ZnInAsSe in No. 160 | PET-OMAD-S (machine-learned potential) | elastic constant C<sub>44</sub> 22.15 GPa | VRH Poisson's ratio 0.299 | v<sub>L</sub> (polycrystal) 4.092 km/s | transverse sound velocity v<sub>t</sub> of the polycrystalline aggregate 2.189 km/s | θ<sub>D</sub>^el 247.2 K
Cs2CaMgAs2 in P-4m2 | PET-OMat-S (machine-learned potential) | elastic constant C<sub>44</sub> 8.76 GPa | VRH Poisson's ratio 0.242 | v<sub>L</sub> (polycrystal) 3.006 km/s | transverse sound velocity v<sub>t</sub> of the polycrystalline aggregate 1.753 km/s | θ<sub>D</sub>^el 177.3 K
Ca-Ga compound CaGa<sub>3</sub> in No. 221 | DFT-LDA | elastic constant C<sub>44</sub> 42.39 GPa | VRH Poisson's ratio 0.215 | v<sub>L</sub> (polycrystal) 4.420 km/s | transverse sound velocity v<sub>t</sub> of the polycrystalline aggregate 2.664 km/s | θ<sub>D</sub>^el 330.9 K
Sc-Ir-In-Al compound Sc<sub>3</sub>IrIn<sub>2</sub>Al<sub>3</sub> in No. 189 | PET-OMAD-S (machine-learned potential) | elastic constant C<sub>44</sub> 71.60 GPa | VRH Poisson's ratio 0.258 | v<sub>L</sub> (polycrystal) 4.934 km/s | transverse sound velocity v<sub>t</sub> of the polycrystalline aggregate 2.820 km/s | θ<sub>D</sub>^el 349.0 K
MgY<sub>2</sub>GeO<sub>6</sub> in No. 148 | PET-OMat-S (machine-learned potential) | elastic constant C<sub>44</sub> 57.94 GPa | VRH Poisson's ratio 0.266 | v<sub>L</sub> (polycrystal) 6.292 km/s | transverse sound velocity v<sub>t</sub> of the polycrystalline aggregate 3.551 km/s | θ<sub>D</sub>^el 522.8 K
ZrMnZn4 in F-43m | GGA-PBEsol | elastic constant C<sub>44</sub> 75.67 GPa | maximum site-projected spin moment 2.121 μ_B | VRH Poisson's ratio 0.246 | v<sub>L</sub> (polycrystal) 5.338 km/s | transverse sound velocity v<sub>t</sub> of the polycrystalline aggregate 3.099 km/s | θ<sub>D</sub>^el 422.3 K
Ca-Sc-Pt compound CaSc<sub>2</sub>Pt<sub>3</sub> in No. 123 | MACE-MPA-0 (machine-learned potential) | elastic constant C<sub>44</sub> 38.09 GPa | VRH Poisson's ratio 0.325 | v<sub>L</sub> (polycrystal) 3.683 km/s | transverse sound velocity v<sub>t</sub> of the polycrystalline aggregate 1.874 km/s | θ<sub>D</sub>^el 233.7 K
tungsten titanium boride W<sub>2</sub>TiB<sub>2</sub> in No. 127 | SevenNet-0 (machine-learned potential) | elastic constant C<sub>44</sub> 86.30 GPa | VRH Poisson's ratio 0.362 | v<sub>L</sub> (polycrystal) 5.386 km/s | transverse sound velocity v<sub>t</sub> of the polycrystalline aggregate 2.502 km/s | θ<sub>D</sub>^el 373.2 K
barium cadmium copper arsenide BaCdCuAs<sub>2</sub> in No. 119 | PET-OMAD-S (machine-learned potential) | elastic constant C<sub>44</sub> 21.54 GPa | VRH Poisson's ratio 0.319 | v<sub>L</sub> (polycrystal) 3.573 km/s | transverse sound velocity v<sub>t</sub> of the polycrystalline aggregate 1.842 km/s | θ<sub>D</sub>^el 217.2 K
Cd<sub>5</sub>SSe<sub>4</sub> in No. 82 | PET-OMat-S (machine-learned potential) | elastic constant C<sub>44</sub> 22.27 GPa | VRH Poisson's ratio 0.347 | v<sub>L</sub> (polycrystal) 3.576 km/s | transverse sound velocity v<sub>t</sub> of the polycrystalline aggregate 1.731 km/s | θ<sub>D</sub>^el 188.3 K
Ru-Cu-Al compound Ru<sub>3</sub>CuAl<sub>2</sub> in No. 156 | PET-OMAD-S (machine-learned potential) | elastic constant C<sub>44</sub> 57.27 GPa | VRH Poisson's ratio 0.322 | v<sub>L</sub> (polycrystal) 5.798 km/s | transverse sound velocity v<sub>t</sub> of the polycrystalline aggregate 2.971 km/s | θ<sub>D</sub>^el 415.3 K
Nb-Mn-Sn compound Nb<sub>2</sub>Mn<sub>3</sub>Sn in No. 166 | MACE-MPA-0 (machine-learned potential) | elastic constant C<sub>44</sub> 75.94 GPa | VRH Poisson's ratio 0.285 | v<sub>L</sub> (polycrystal) 5.294 km/s | transverse sound velocity v<sub>t</sub> of the polycrystalline aggregate 2.901 km/s | θ<sub>D</sub>^el 388.0 K
B2PN in R3m | DFT-LDA | elastic constant C<sub>44</sub> 183.9 GPa | VRH Poisson's ratio 0.176 | Vickers hardness (empirical model) 29.14 GPa | v<sub>L</sub> (polycrystal) 12.30 km/s | transverse sound velocity v<sub>t</sub> of the polycrystalline aggregate 7.714 km/s | θ<sub>D</sub>^el 1238 K
Mg-Zr-Pd-Cu compound MgZrPdCu in No. 216 | GGA-PBEsol | elastic constant C<sub>44</sub> 53.01 GPa | unscreened plasma energy averaged over polarisation directions 4.853 eV | product of resistivity and electron mean free path, averaged over directions 9.528 10⁻¹⁶ Ω m² | VRH Poisson's ratio 0.350 | v<sub>L</sub> (polycrystal) 4.954 km/s | transverse sound velocity v<sub>t</sub> of the polycrystalline aggregate 2.381 km/s
tantalum cobalt phosphide TaCo<sub>2</sub>P<sub>2</sub> in No. 164 | PET-OMat-S (machine-learned potential) | elastic constant C<sub>44</sub> 104.5 GPa | VRH Poisson's ratio 0.307 | v<sub>L</sub> (polycrystal) 5.891 km/s | transverse sound velocity v<sub>t</sub> of the polycrystalline aggregate 3.111 km/s | θ<sub>D</sub>^el 437.5 K
InAl<sub>2</sub>P<sub>2</sub>Sb in No. 156 | PET-MAD-S 1.6 (machine-learned potential) | elastic constant C<sub>44</sub> 28.39 GPa | VRH Poisson's ratio 0.294 | Vickers hardness (empirical model) 4.601 GPa | v<sub>L</sub> (polycrystal) 5.142 km/s | transverse sound velocity v<sub>t</sub> of the polycrystalline aggregate 2.777 km/s | θ<sub>D</sub>^el 316.9 K
Ir-Ni-Cu compound IrNiCu in No. 156 | MACE-MPA-0 (machine-learned potential) | elastic constant C<sub>44</sub> 78.00 GPa | VRH Poisson's ratio 0.310 | v<sub>L</sub> (polycrystal) 5.050 km/s | transverse sound velocity v<sub>t</sub> of the polycrystalline aggregate 2.648 km/s | θ<sub>D</sub>^el 378.1 K
Zr2CoAl8 in P4/mmm | MACE-MPA-0 (machine-learned potential) | elastic constant C<sub>44</sub> 89.82 GPa | VRH Poisson's ratio 0.232 | v<sub>L</sub> (polycrystal) 7.322 km/s | transverse sound velocity v<sub>t</sub> of the polycrystalline aggregate 4.325 km/s | θ<sub>D</sub>^el 562.0 K
indium gallium aluminum arsenide In<sub>2</sub>Ga<sub>2</sub>AlAs<sub>5</sub> in No. 160 | PET-OMat-S (machine-learned potential) | elastic constant C<sub>44</sub> 27.62 GPa | VRH Poisson's ratio 0.263 | Vickers hardness (empirical model) 4.648 GPa | v<sub>L</sub> (polycrystal) 4.418 km/s | transverse sound velocity v<sub>t</sub> of the polycrystalline aggregate 2.504 km/s | θ<sub>D</sub>^el 279.6 K
MgScAgNi in F-43m | GGA-PBEsol | elastic constant C<sub>44</sub> 45.02 GPa | unscreened plasma energy averaged over polarisation directions 5.772 eV | product of resistivity and electron mean free path, averaged over directions 8.619 10⁻¹⁶ Ω m² | VRH Poisson's ratio 0.340 | v<sub>L</sub> (polycrystal) 4.856 km/s | transverse sound velocity v<sub>t</sub> of the polycrystalline aggregate 2.390 km/s
Sr-Sn compound SrSn<sub>5</sub> in No. 191 | MACE-MPA-0 (machine-learned potential) | elastic constant C<sub>44</sub> 16.82 GPa | VRH Poisson's ratio 0.322 | v<sub>L</sub> (polycrystal) 2.943 km/s | transverse sound velocity v<sub>t</sub> of the polycrystalline aggregate 1.507 km/s | θ<sub>D</sub>^el 163.7 K
tin silicide SnSi<sub>5</sub> in No. 119 | GFN1-xTB (tight binding) | elastic constant C<sub>44</sub> 42.13 GPa | VRH Poisson's ratio 0.305 | Vickers hardness (empirical model) 5.485 GPa | v<sub>L</sub> (polycrystal) 6.502 km/s | transverse sound velocity v<sub>t</sub> of the polycrystalline aggregate 3.442 km/s | θ<sub>D</sub>^el 400.5 K
Mg-Co-Ag compound Mg<sub>2</sub>CoAg in No. 123 | PET-OMAD-S (machine-learned potential) | elastic constant C<sub>44</sub> 63.91 GPa | VRH Poisson's ratio 0.310 | v<sub>L</sub> (polycrystal) 4.698 km/s | transverse sound velocity v<sub>t</sub> of the polycrystalline aggregate 2.465 km/s | θ<sub>D</sub>^el 330.2 K
YNiGa in P63/mmc | PET-OMat-S (machine-learned potential) | elastic constant C<sub>44</sub> 36.21 GPa | VRH Poisson's ratio 0.341 | v<sub>L</sub> (polycrystal) 4.468 km/s | transverse sound velocity v<sub>t</sub> of the polycrystalline aggregate 2.196 km/s | θ<sub>D</sub>^el 277.2 K
PbSi<sub>4</sub>C<sub>5</sub> in No. 160 | PET-OMat-S+D3(BJ) (machine-learned potential) | elastic constant C<sub>44</sub> 107.0 GPa | VRH Poisson's ratio 0.198 | v<sub>L</sub> (polycrystal) 8.139 km/s | transverse sound velocity v<sub>t</sub> of the polycrystalline aggregate 4.997 km/s | θ<sub>D</sub>^el 724.3 K
In<sub>3</sub>GaAs<sub>3</sub>Sb in No. 160 | PET-OMat-S (machine-learned potential) | elastic constant C<sub>44</sub> 22.66 GPa | VRH Poisson's ratio 0.268 | Vickers hardness (empirical model) 3.913 GPa | v<sub>L</sub> (polycrystal) 3.926 km/s | transverse sound velocity v<sub>t</sub> of the polycrystalline aggregate 2.209 km/s | θ<sub>D</sub>^el 236.2 K
LaFe2Al in R-3m | HSE06 hybrid DFT (remark: doubtful) | elastic constant C<sub>44</sub> 15.07 GPa | VRH Poisson's ratio 0.282 | v<sub>L</sub> (polycrystal) 4.288 km/s | transverse sound velocity v<sub>t</sub> of the polycrystalline aggregate 2.362 km/s | θ<sub>D</sub>^el 284.2 K
zinc indium telluride (ZnIn<sub>2</sub>Te<sub>4</sub>) in No. 82 | PET-OMAD-S (machine-learned potential) | elastic constant C<sub>44</sub> 21.39 GPa | VRH Poisson's ratio 0.272 | v<sub>L</sub> (polycrystal) 2.971 km/s | transverse sound velocity v<sub>t</sub> of the polycrystalline aggregate 1.662 km/s | θ<sub>D</sub>^el 172.3 K
Pt-In-Al compound Pt<sub>6</sub>InAl in No. 123 | SevenNet-0 (machine-learned potential) | elastic constant C<sub>44</sub> 49.52 GPa | VRH Poisson's ratio 0.404 | v<sub>L</sub> (polycrystal) 3.904 km/s | transverse sound velocity v<sub>t</sub> of the polycrystalline aggregate 1.569 km/s | θ<sub>D</sub>^el 210.2 K
Hf-Ti-Rh compound Hf<sub>3</sub>TiRh<sub>2</sub> in No. 123 | PET-MAD-S 1.6 (machine-learned potential) | elastic constant C<sub>44</sub> 59.98 GPa | VRH Poisson's ratio 0.345 | v<sub>L</sub> (polycrystal) 3.903 km/s | transverse sound velocity v<sub>t</sub> of the polycrystalline aggregate 1.898 km/s | θ<sub>D</sub>^el 242.4 K
Ge3Si11 in R3m | PET-OMAD-S (machine-learned potential) | elastic constant C<sub>44</sub> 42.77 GPa | VRH Poisson's ratio 0.257 | Vickers hardness (empirical model) 7.280 GPa | v<sub>L</sub> (polycrystal) 6.958 km/s | transverse sound velocity v<sub>t</sub> of the polycrystalline aggregate 3.978 km/s | θ<sub>D</sub>^el 480.8 K
Li-Lu-Pt-Sn compound LiLuPtSn in No. 216 | DFT-LDA | elastic constant C<sub>44</sub> 90.08 GPa | VRH Poisson's ratio 0.275 | v<sub>L</sub> (polycrystal) 4.135 km/s | transverse sound velocity v<sub>t</sub> of the polycrystalline aggregate 2.305 km/s | θ<sub>D</sub>^el 296.2 K